Simulation summary

PBEsol predicts that La5 O12 Pb2 (C2/m) has an incompressibility of 123 GPa.
MACE-MPA-0 (machine-learned potential) predicts that Ag1 Br3 Mn1 (C2/m) has an incompressibility of 13 GPa.
PBEsol gives Au1 Ni1 Ti2 (P4mm) an incompressibility of 162 GPa.
PET-MAD-S 1.6+D3(BJ) (machine-learned potential) predicts that Cd1 P2 Pb1 (I-42d) has an incompressibility of 59 GPa.
BEEF-vdW predicts that Br1 H2 Lu1 (R-3m) has an incompressibility of 26 GPa.
MACE-MPA-0 (machine-learned potential) predicts that Cs3 O4 Ta1 (I-42m) has an incompressibility of 25 GPa.
rVV10 predicts that TaMoS4 (Pmma) has an incompressibility of 55 GPa.
PBEsol gives Ag1 Al3 Ni2 (P4/mmm) an incompressibility of 144 GPa.